First-principles data

In1 Ni1 Sb1 [F-43m] by DFT-r2SCAN -> E_form -0.2 eV per atom
ordered Hf0.75Ti0.25Bi [Pmmn], 2D form, 2 layers by HSE06+D3(BJ) (remark: doubtful) -> DOS near EF (about ±0.2 eV) 0.430 states/eV per atom
Al1 Ga1 Sc1 [P-6m2], Ge atom occupying a Ga lattice site, 1 in 12 by DFT-PBEsol -> DOS near EF (about ±0.4 eV) 0.364 states/eV per atom
Co1 Cu1 In2 [P6/mmm] by PBEsol+DMFT -> largest paramagnetic-state d-shell local moment at long times 0.808 μB, largest instantaneous d-shell moment m_inst 1.558 μB